Computed values

Formula; Space group; Case; Method; Remark; Result
clean (0001) facet of Ru; -; "(1-ethyl-1,4-cyclohexadiene)(ethylbenzene)ruthenium adsorbed on a full inhibitor layer of pyridine (bound by pyridine → pyridine*; 2.5 per nm²), less one molecule per cell,, 1.57 nm² cell"; rev-vdW-DF2//r2SCAN+rVV10; not checked against measurements; adsorption energy for molecular (undissociated) adsorption, negative if favorable -1.33 eV
a-InGaZnO₄ cooled at a rate of 270 × 10¹² K/s; -; O atom (bonded to 2 In, 1 Ga and 1 Zn at 2.03 to 2.17 Å), defect-free, quenched sample 1; r2SCAN with semicore states; "such values missed their lab check; a learned potential made the glass"; oxygen-17 quadrupolar coupling C_Q -0.89 MHz
AuAl₂; No. 225; V_Au; r2SCAN + defect scattering theory; "not checked against measurements; spin-orbit coupling would change it"; Δρ0/c in the dilute limit 6.66 μΩ cm per at.%
MoI₂(ads) → MoI(ads) + I(ads) on Mo(110) at a N precoverage of 10.7 nm⁻²; -; 1.12 nm² cell; rev-vdW-DF2; "this method puts whole depositions too far uphill; the surface itself rearranges; the layer rearranges into a lower form than its reference; the layer has a lower arrangement that the search missed"; reaction energy with each species adsorbed separately -0.13 eV
gas-phase ion-pair formation e⁻ + IrCp(C4H6) → Ir(C4H6)⁺ + Cp⁻ + e⁻; -; ligand: butadiene; r2SCAN-D4//ωB97X-D3(BJ); not checked against measurements; 0 K thermochemical limit for the reaction 9.95 eV
hydrogenated amorphous silicon, with 10% H (modelled as H12Si108); -; one HF molecule, at one cell's lowest site, centred 2.22 Å from the nearest atom of the undisturbed glass, closest contact H to H 1.47 Å; rev-vdW-DF2 on r2SCAN+rVV10 geometries; "not checked against measurements; a learned potential made the glass; for the intact gas, which may also react with the glass"; solution energy (relative to the free gas, negative if bound) -0.27 eV
Au_5 cluster on the clean TaC(100) surface; -; unreacted with the surface; r2SCAN+rVV10; "this method missed its lab check; a larger cell may hold a lower, longer shape"; energy of the heaped or upright form less the flat-lying form 0.06 eV
pristine (100) surface of TiN; -; "MoO2Cl2 adsorbed on a full inhibitor layer of thiophene (bound by thiophene → C4H3S* + ½ H2; 3.9 per nm²), less one molecule per cell,, 1.78 nm² cell, gas at 10 Pa"; transition-state theory on optB88-vdW//r2SCAN+rVV10; "not checked against measurements; its electronic state is in doubt; with estimated vibrations"; lg θeq for molecular adsorption at 400 °C, with no reactions considered 0.0
amorphous SiO2 with 4.1 OH per nm²; -; "reaction O-H* + MoO2Cl2 → O-MoO2Cl* + HCl at a full inhibitor layer of butyl(dimethylamino)dimethylsilane (bound by SiMe2(nBu)(NMe2) + H* → SiC6H15* + C2H7N; 2.1 per nm²), less one molecule per cell,, 1.45 nm² cell, gas at 10 Pa"; transition-state theory on rev-vdW-DF2//r2SCAN+rVV10; "not checked against measurements; one patch of a glass that a learned potential made; the slab has a lower form; with estimated vibrations"; "log10 of the net rate per site in s⁻¹ at 250 °C, ignoring competing reactions -2.3; log10 of the net rate per site in s⁻¹ at 400 °C, ignoring competing reactions -2.0; log10 of the net rate per site in s⁻¹ at 550 °C, ignoring competing reactions -1.7"
amorphous In2O3; -; "In atom (bonded to 6 O; 2.82 Å from the defect) at interstitial H (charge -1; as a hydroxyl; nearest metals In at 2.7 Å, In at 2.8 Å, In at 2.9 Å, In at 3.0 Å and In at 3.1 Å)"; HSE06 on r2SCAN geometries; "such values missed their lab check, which had only other elements; a learned potential made the glass; it may ionize in a larger cell; metals trap two of the electrons, and in HSE06 such forms are almost never as stable as charge +1"; ¹¹⁵In quadrupolar coupling constant C_Q -306 MHz
free-standing HfO₂ slab (parent phase: polar orthorhombic Pca21, orientation: (111), cation layers: 4); -; polar axis c, with 1 × (OH⁻ added on the positive face and H⁺ added on the negative face) per 45 Å² cell; PBEsol on r2SCAN+rVV10 geometries; "not checked against measurements; sensitive to the arrangement of H"; difference in vacuum energy level, positively poled face minus negatively poled face 0.41 eV
gaseous MgCl(OMe); -; name: chloro(methoxo)magnesium; binary-encounter-Bethe (BEB) theory on Hartree-Fock orbitals with an ωB97M-V threshold; not checked against measurements; "total electron-impact ionization cross section at 10 eV 0.00701 Å²; total electron-impact ionization cross section at 12 eV 0.413 Å²; total electron-impact ionization cross section at 15 eV 1.78 Å²; total electron-impact ionization cross section at 20 eV 4.20 Å²; total electron-impact ionization cross section at 30 eV 7.43 Å²; total electron-impact ionization cross section at 50 eV 9.98 Å²"
bare (100)-oriented silicon surface with asymmetric dimers in a primitive (2×2) pattern; -; "F atom (bonded to C; one of 6 alike) of intact adsorbed hexafluorobutadiene, coverage 0.85 per nm²"; HSE06 ΔSCF on r2SCAN+rVV10 geometries; its lab check passed, but had no case like this; F 1s XPS binding energy referred to the vacuum level of the surface before adsorption and calibrated to a single measured peak 691.06 eV
amorphous 2:2:1 indium-gallium-zinc oxide; -; "O atom (bonded to 1 In, 1 Ga and 2 Zn; 2.82 Å from the defect) at interstitial H (charge +1; as a hydroxyl; nearest metals Zn at 2.3 Å, Zn at 2.5 Å, In at 2.7 Å, Ga at 2.9 Å and Ga at 3.0 Å)"; r2SCAN; "such values missed their lab check; a learned potential made the glass; includes a lasting rearrangement of the glass"; "oxygen-17 quadrupolar coupling C_Q 2.60 MHz; ηQ 0.71"
amorphous Si3N4 with 4.3 F and 4.3 NH per nm²; -; "band of the bend of NH bonded to two Si (mixed with the antisymmetric Si-N stretch of NH bonded to two Si; the higher in wavenumber of 2 such; 4 modes per cell), 1.2 nm² cell"; PBEsol; "not checked against measurements; one small patch, and a learned potential made the glass"; surface-normal component of the infrared intensity per cell 31 km/mol
coincidence interface of Ir(111) with O-terminated α-quartz SiO2(0001); -; matched at 13:4 surface cells, rotated by 13.9°, SiO2 strained by -0.4% and -0.4%; PBEsol; "not checked against measurements; an idealized interface; the partner has distorted; the bare oxygen-rich face may have a lower form"; work of separation for cleavage within the Ir, with its interfacial layer left attached 5.64 J/m2